- LiI (Fm-3m): PBEsol, Reuss's bound at 300 K, on the crystal relaxed again in that K0 18 GPa; vs measured: bulk modulus = 17.1 GPa (rocksalt, 293 K)
- gamma-CuI (F-43m): HSEsol K0 44 GPa; vs measured: bulk modulus = 35.5 GPa